Calculated properties

D019 WIr3 in P63/mmc by DFT (PBEsol) → density of states N(E) averaged over approximately E_F ± 0.4 eV 0.552 states/eV per atom
Y3RhNi in P2_1/m, monoclinic, (010) facet, 7.9 Å thick film by vdW-DF3-opt2 → density of states N(E) averaged over approximately E_F ± 0.2 eV 0.883 states/eV per atom
PdNiAu6 in I4/mmm, tetragonal by DFT (r2SCAN) → E_f 0.0 eV per atom
In2CrAlO6 in R3, rhombohedral, substitutional F on the O site (site 2 of 2), 8.33% F doping by DFT (PBEsol) → unit-cell parameter a 5.259 angstrom, lattice parameter c 13.53 angstrom, mean dopant-site bond length (CN = 4) 2.232 angstrom, change in average atomic volume 2.316 %
B20 CoSi in P213, Be substituting for Co, 1 in 16 by DFT (r2SCAN) → unit-cell parameter a 4.387 angstrom, mean dopant-site bond length (CN = 13) 2.508 angstrom, change in average atomic volume 0.284 %
IrPt5Pd4Si5 in C2, monoclinic, middle dopant–dopant configuration by hybrid DFT (HSE06) (remark: doubtful: it includes the strain energy of another functional's geometry) → pairwise interaction energy ΔE_int (positive = repulsive) -0.007 eV
Ag (elemental silver), (311) facet, 9.8 Å thick film by mBEEF → work function Φ 4.1 eV; vs experimental value: Ag (Fm-3m): work function 4.64 eV
Pt5Ag4 in I4/mmm, (110) surface, 12.0 Å film by r2SCAN+SOC → density of states N(E) averaged over approximately E_F ± 0.2 eV 0.767 states/eV per atom
BaAlGeF in P4/nmm, tetragonal, (101) facet, 7.7 Å thick film by DFT (r2SCAN) → surface formation energy 0.7 J m⁻²
Hf2Ta2CN3 in P-3m1, trigonal, substitutional Mo on the Ta site, 1 out of 8 by r2SCAN+SOC → density of states N(E) averaged over approximately E_F ± 0.4 eV 0.287 states/eV per atom
Ti2Ta2Zn in Fmmm, (100) surface, 5.2 Å film by hybrid DFT (HSE06) → calculated energy gap 0.0 eV
YPtSi in Pnma, Zr substituting for Y, 1 in 8 by hybrid DFT (HSE06) → energy of substitution 0.4 eV
quadruple perovskite LuFe4Cu3O12 by SOGGA → density of states N(E) averaged over approximately E_F ± 0.4 eV 0.584 states/eV per atom, spin polarization near E_F -26.35 %, largest atomic spin magnetic moment 2.482 Bohr magnetons
Ga5Al2PAs6 in I-4m2, tetragonal, neutral P self-interstitial, 28-atom host supercell by hybrid DFT (HSE06) → calculated maximum bandgap in the neighbourhood of the Fermi energy 0.993 eV, calculated occupied-unoccupied gap 0.000 eV
PdNi2B in Cmcm, orthorhombic, substitutional Ga on the B site, 1 out of 6 by BEEF-vdW → density of states N(E) averaged over approximately E_F ± 0.4 eV 0.793 states/eV per atom
In3SeF7 in P3m1, trigonal by rev-vdW-DF2 → unit-cell parameter a 6.885 angstrom, lattice parameter c 5.578 angstrom, mass density 4.035 g/cc, average nearest-neighbor distance 2.190 angstrom, mean Se–neighbor distance (3 nearest neighbors) 2.612 angstrom